Computed values

W-decorated (11$\bar{2}$3)[1$\bar{1}$00] symmetric tilt grain boundary in hcp Ru, 1.21 solute atoms per nm² by r2SCAN (remark: this method missed its lab check) → impurity segregation energy at its preferred segregation site, relative to its preferred site in bulk ruthenium (negative if bound) -0.30 eV